Computed values

r2SCAN meta-GGA run on (102) K2(N3)Br surface in P4/mbm, No. 127 (remark: on (102), next to N) finished: adsorption energy ΔE_ads of H2 dissociated into neighboring fragments, calculated with r2SCAN = 0.07 eV
r²SCAN+rVV10 run on Ag2HgSnTe4 in I-42m (remark: with most of the surface rearranged) finished: A({001})/A_total from the Wulff construction = 23.2 %